Calculations on Ge$_{2}$SeTe (No. 166) with PBE (remark: doubtful: the gap is so narrow that the bands may be inverted) yield a conduction-band effective mass of 0.11 m0.